When Cu$_2$CdI$_4$ (P$\bar{4}$2m) is calculated with r2SCAN+rVV10, the volume is 32.3 Å³/atom.